First-principles data

Within a model fitted to full electron-phonon transport (PBEsol, on bands fitted to HSE06's), kotoite-type B2Cd3O6 (carriers: electrons) is found to have a best power factor with electrons, as a mean over directions, by a model fitted to full matrix elements of 2.2 μW/(cm K²).
tetragonal P4Si3 (space group I-42m, #121) (carriers: electrons) was studied in a model fitted to full electron-phonon transport (PBEsol, on bands fitted to HSE06's), where its best power factor with electrons, as a mean over directions, by a model fitted to full matrix elements equals 21 μW/(cm K²).